DFT results

## InGaWO6 (P-31c), -1.5% uniaxial strain along [0001]
B3PW91 results
calculated band gap: 4.4 eV

## CsNa2Bi (Fm-3m), on the lattice of CsNa2Sb
PBEsol results
calculated band gap: 0.2 eV

## ScAgCu4 (F-43m)
HSE06 results
calculated band gap: 0.0 eV

## RbLi2YCl6 (R-3)
PBEsol results
calculated band gap: 5.2 eV

## SrPO3 (I4/mmm)
LDA results
calculated band gap: 1.1 eV

## V5Mn4Cu (P4/mmm)
HSE06 results
calculated band gap: 0.0 eV

## Ru3Co2Rh3 (Pmm2), at 5 GPa
BEEF-vdW results
calculated band gap: 0.0 eV

## Sr3Y2Cu2O5Se2 (I4/mmm)
HSE06 results
calculated band gap: 2.3 eV